Computed values

HfO₂ (P4₂/nmc), (100) surface, 9.0 Å film by HSE06@PBE -> theoretical E_g 4.76 eV; vs measured: HfO2 (phase not stated): band gap 6.0 eV (gate oxide)
WMo₃N₄ (P3̄m1) by WC -> density of states within about 0.4 eV of the Fermi energy 0.394 states/eV per atom
WMoCuAl5 (P4/mmm), Cr substituting for W, 1 in 4 by PET-OMat-S (machine-learned potential) -> substitutional energy 0.07 eV
Tl2CdSnTe4 (I-42m), (100) surface, 4.3 Å film by PBE0@PBE -> CBM depth below vacuum 4.03 eV
SrMg₂ (P6₃/mmc), neutral vacant Sr site (Va_Sr), 36-atom cell, Mg-rich by DFT-PBE (remark: doubtful: it includes the strain energy of another functional's geometry) -> formation enthalpy 1.30 eV
InN, (112̄0) surface, 5.4 Å film by DFT-PBE -> average distance from each atom to its closest neighbor 2.116 Å, slab thickness d between the centres of the outermost atoms 3.680 Å, shortest interatomic distance 2.087 Å
Ga₃AlAs₃Sb (Pmm2) by PW91 -> volume 25.1 A^3/atom
Na5SrCaP3 (I-4m2), (100) surface, 7.4 Å film by rSCAN (remark: doubtful: the cell's symmetry or starting geometry may have kept it from a lower structure) -> E_vac − E_F 2.85 eV